{"compound": "Rh4Pt5", "space_group": "No. 139", "method": "DFT-r2SCAN", "G [GPa]": 102, "Young modulus [GPa]": 268, "Poisson coefficient": 0.32, "mass density [g/cc]": 17.4, "B [GPa]": 244, "universal anisotropy index A^U": 0.37}
{"compound": "PuZnPO", "space_group": "No. 166", "method": "DFT-r2SCAN", "per-atom electron population of the occupied P(3p) states": 4.4, "barycentre of the filled part of the P 3p band referenced to the valence band edge E_v [eV]": -3.40, "per-atom electron population of the occupied O(2p) states": 4.7, "barycentre of the filled part of the O 2p band referenced to the valence band edge E_v [eV]": -4.75}
{"compound": "K2UTiSe4", "space_group": "No. 10", "method": "r²SCAN+rVV10 shifted to the HSE06 gap", "calculated onset energy in excess of the band gap E_g [eV]": 0.04, "direct optical absorption onset E_onset at 10 μm⁻¹ [eV]": 1.52, "direct-transition absorption coefficient α(589 nm) [per μm]": 24, "maximum theoretical PV efficiency for a 0.5-micrometer-thick absorber (direct absorption only) [%]": 31.3}
{"compound": "Pd6PtIn", "space_group": "No. 12", "method": "DFT-r2SCAN", "ε_2 at 0.5 eV excluding the intraband (Drude) term": 132, "ε_2 at 0.75 eV excluding the intraband (Drude) term": 71, "ε_2 at 1 eV excluding the intraband (Drude) term": 47, "ε_2 at 1.25 eV excluding the intraband (Drude) term": 35, "ε_2 at 1.5 eV excluding the intraband (Drude) term": 28, "ε_2 at 2 eV excluding the intraband (Drude) term": 18}
{"compound": "AgMn5Br12", "space_group": "No. 12", "method": "r²SCAN+U+rVV10", "minimum silver–bromine bond distance d_min [Å]": 2.62, "minimum manganese–bromine bond distance d_min [Å]": 2.64}
{"compound": "C16H12I2N4", "space_group": "P21/c", "method": "r²SCAN+rVV10", "minimum carbon–hydrogen bond distance d_min [Å]": 1.08, "NN N–N separation [Å]": 1.26, "minimum carbon–nitrogen bond distance d_min [Å]": 1.33, "NN C–C separation [Å]": 1.38, "minimum carbon–iodine bond distance d_min [Å]": 2.11}
{"compound": "Ti4CO", "space_group": "No. 109", "method": "DFT-r2SCAN", "average Bader charge of Ti [e]": 0.98, "average Bader charge of C [e]": -2.40, "average Bader charge of O [e]": -1.53}
{"compound": "LaRu2SbN", "space_group": "No. 63", "method": "DFT-r2SCAN", "per-atom electron population of the occupied La(5d) states": 2.0, "mean energy of the filled lanthanum 5d states measured from the Fermi level [eV]": -2.91, "per-atom electron population of the occupied La(4f) states": 0.2, "mean energy of the filled lanthanum 4f states measured from the Fermi level [eV]": -2.11, "per-atom electron population of the occupied Ru(4d) states": 7.2, "mean energy of the filled ruthenium 4d states measured from the Fermi level [eV]": -2.76}
{"compound": "Ba3Al2N4", "space_group": "No. 52", "method": "DFT-r2SCAN", "pressure coefficient of the band gap dE_g/dP [meV/GPa]": 29.5, "calculated derivative of the band gap with respect to ln V [eV]": -2.45, "calculated volume deformation potential of the minimum direct band gap [eV]": -2.05, "B [GPa]": 83.0}
{"compound": "SrEr2O4", "space_group": "Pnma", "method": "DFT-r2SCAN", "energy separation between the two highest valence bands [eV]": 0.00}
{"compound": "KCaVBr6", "space_group": "No. 15", "method": "r²SCAN+U+rVV10", "m_e* [m₀]": 11.00}
{"compound": "Y6BiAs3P2", "space_group": "C2/m", "method": "DFT-HSE06", "calculated E_g [eV]": 0.0}
{"compound": "K4AcNp3O12", "space_group": "No. 229", "method": "DFT-r2SCAN", "atomic volume [A^3/atom]": 17}
{"compound": "LaYMg2", "space_group": "No. 123", "method": "DFT-r2SCAN", "worst-axis ρ_0λ [×10⁻¹⁶ Ω m²]": 22.0, "transport spin polarisation [%]": 4}
{"compound": "RbAgTc2O8", "space_group": "No. 12", "method": "r²SCAN + SOC", "valence-band spin splitting [meV]": 0.00, "valence-band spin-splitting coefficient α [eV Å]": 0.00, "conduction-band spin splitting Δ_c [meV]": 0.00, "linear spin-splitting coefficient of the conduction band [eV Å]": 0.00}
{"compound": "Sr3Pd2In9", "space_group": "Immm", "method": "DFT-r2SCAN", "atomic volume [A^3/atom]": 26}
{"compound": "CsBa(CO3)F", "space_group": "No. 187", "method": "r²SCAN shifted to the HSE06 gap", "real part of the refractive index at 589 nm with the electric field perpendicular to c": 1.61, "index of refraction along c at a wavelength of 589 nm": 1.52}
{"compound": "MgCrP2O7", "space_group": "No. 5", "method": "r²SCAN + SOC", "MAE per unit volume [MJ/m³]": 0.56, "magnetocrystalline anisotropy (MCA) [meV per magnetic atom]": 0.42}
{"compound": "Ag2ScTe3", "space_group": "C2/m", "method": "r²SCAN+rVV10", "average Bader charge of Ag [e]": 0.06, "average Bader charge of Sc [e]": 1.65, "average Bader charge of Te [e]": -0.59}
{"compound": "Sr2PbPuO6", "space_group": "No. 14", "method": "r²SCAN+U", "ΔE_f [eV/atom]": -2.7}
{"compound": "CrTa2O5N", "space_group": "No. 31", "method": "DFT-HSE06", "calculated minimum direct energy gap [eV]": 3.31, "calculated band gap including spin-orbit coupling [eV]": 3.20}
{"compound": "MnPSe4", "space_group": "No. 12", "method": "r²SCAN+rVV10", "elastic constant C11 [GPa]": 34.7, "elastic constant C12 [GPa]": 14.7, "elastic constant C13 [GPa]": 17.8, "elastic constant C22 [GPa]": 123, "elastic constant C23 [GPa]": 32.1, "elastic constant C33 [GPa]": 142}
{"compound": "ordered Cd0.5Zn0.5Se", "space_group": "No. 62", "method": "r²SCAN+rVV10", "average Bader charge of Cd [e]": 0.85, "average Bader charge of Zn [e]": 0.83, "average Bader charge of Se [e]": -0.84}
{"compound": "V2PtC", "space_group": "R-3m", "method": "DFT-r2SCAN", "ε_2 at 0.5 eV excluding the intraband (Drude) term": 63, "ε_2 at 0.75 eV excluding the intraband (Drude) term": 45, "ε_2 at 1 eV excluding the intraband (Drude) term": 43, "ε_2 at 1.25 eV excluding the intraband (Drude) term": 37, "ε_2 at 1.5 eV excluding the intraband (Drude) term": 29, "ε_2 at 2 eV excluding the intraband (Drude) term": 28}